DFT results

With HSE06 on r2SCAN geometries, we obtain for a Zn atom (neighbours O at 1.91, 1.96, 1.99 and 2.17 Å; nearest metal Ga at 2.85 Å; 4.55 Å from the defect) at an O vacancy (charge +1; the missing O was bonded to 2 Ga and 1 Zn; nearest metals Ga at 1.8 Å, Zn at 2.5 Å, Ga at 2.7 Å, Zn at 3.6 Å and Ga at 3.7 Å) in amorphous Ga-Zn oxide (Ga:Zn = 1:1) (remark: a learned potential made the glass; this form is never the stable one in HSE06) a site-projected s spin magnetisation (PAW sphere) of 0.002 electrons, a p-projected spin density integrated over the atomic PAW sphere of 0.002 electrons and a d component of the site-projected spin magnetisation (PAW sphere) of 0.000 electrons.